Computed values

C₁₂H₈Cl₂N₂O₅ in No. 2 by r2SCAN+rVV10 -> formation energy -0.27 eV per atom
GaPt₃O₈ in No. 166 by r2SCAN+rVV10 -> NN Pt–O separation 2.00 Å, NN Ga–O separation 2.01 Å
Na5CeO4 in C2/m by r2SCAN+U -> formation energy -2.03 eV per atom
Ca₂Ba₂P₂O in No. 139 by GW (G0W0 from r2SCAN) -> theoretical band gap 1.49 eV